DFT results

defect complex of an oxygen vacancy and an added fluorine atom near the a-HfO2/a-SiO2 heterointerface (d_int = 0.3 Å (in a-HfO2, from interface #1)) was studied in HISS (remark: one site in one model; its depth differs with its charge; the same calculation in HSE06 missed its lab check), where its +1/-1 CTL referenced to the VBM of amorphous HfO2 equals 4.29 eV.